DFT results

Crystal	Space group	Method	Incompressibility [GPa]
Bi7Hf4Sb	I-42m	PET-MAD-S 1.6 (machine-learned potential)	83
CaGeRhSi2	I4mm	PET-OMAD-S (machine-learned potential)	98
PtS4Te	P-1	r2SCAN+D3(BJ)	33
As8CoFe3Rh4	Cm	PET-OMat-S (machine-learned potential)	147
Sn2GeTe4	C2/m	DFT (PBEsol)	36
As3Ba	C2/m	DFT (r2SCAN)	39
Ag2CrPd	P4/mmm	hybrid DFT (HSE06)	103
Co4Cu2Ni	C2/m	EAM (force field)	161
Nb2Ir9Rh	P4/mmm	PET-OMat-S (machine-learned potential)	306
CGe3	Pmmn	GFN1-xTB (tight binding)	98
SrAsP2	P-1	DFT (PBEsol)	49
Fe5GaTi4	P4/mmm	PET-OMat-S (machine-learned potential)	176
KAlTe2	C2/c	PET-OMAD-S (machine-learned potential)	14
RbSr2BiO5	Immm	DFT (PBEsol)	85
Cu4Ni2Y	I4/mmm	DFT (PBEsol)	147
Pd2Au8Ag	C2/m	EAM (force field)	165